Calculated properties

We ran r2SCAN on the 10 non-hydroxyl O atoms (those within 4 Å of the defect) at interstitial H (charge -1; as a hydroxyl; nearest metals Ga at 2.5 Å, Ga at 2.5 Å, Zn at 2.6 Å, Zn at 3.0 Å and In at 3.3 Å) in InGaZnO<sub>4</sub> in the amorphous state (remark: not checked against measurements; a learned potential made the glass; it may ionize in a larger cell; metals trap two of the electrons, and in HSE06 such forms are almost never as stable as charge +1; includes a lasting rearrangement of the glass; without the cell's charged background, about 0.2 eV higher per unit of positive charge) and found that its mean initial-state O 1s binding-energy shift (relative to the same atoms without the defect) is -0.30 eV.